GGA-PBE run on ordered Ge1.5Si1.5N4 [P-6], carbon incorporated on the nitrogen sublattice (CN) (next to 1 Ge and 2 Si), 6.25% C substitution finished: cell spin magnetic moment = 1 Bohr magnetons, max. atomic spin moment m_s = 0.878 Bohr magnetons
GGA-PBE run on Ba2SrTi3O9 [Pm], scandium incorporated on the titanium sublattice (ScTi) (site 1 of 2), 1-in-6 replacement (remark: doubtful) finished: cell spin magnetic moment = 0.474 Bohr magnetons, max. atomic spin moment m_s = 0.043 Bohr magnetons
PBE+D3(BJ) run on Hf2TiS3Se3 [P3m1], Cl substituting for Se (site 1 of 3), 1 in 12 finished: cell spin magnetic moment = 0.995 Bohr magnetons, max. atomic spin moment m_s = 0.269 Bohr magnetons
DFT-LDA run on Sb2S3 [R-3m], neutral sulfur on the antimony site (SSb), biaxially strained by +1.5% in the (0001) plane, cell of 35 atoms (remark: doubtful: the moment doesn't fit the electron count, so bands are partly filled on this k-mesh) finished: cell spin magnetic moment = 0.896 Bohr magnetons, max. atomic spin moment m_s = 0.191 Bohr magnetons